PBEsol ΔSCF on r²SCAN+rVV10 geometries run on clean Mo(110) surface, surface Mo atom (bonded to 10 Mo, and to O and C of the adsorbate; level with the adsorbate-free surface's top heavy atom; one of 3 alike) beside intact adsorbed Cr(CO)6, surface concentration Γ = 0.89 nm⁻² (remark: its lab check passed, but had no case like this) finished: core-level Mo 3d5/2 binding energy (from the Fermi level, calibrated to one measured line) = 227.85 eV, core-level Mo 3d5/2 binding-energy shift (relative to the substrate's own line) = -0.05 eV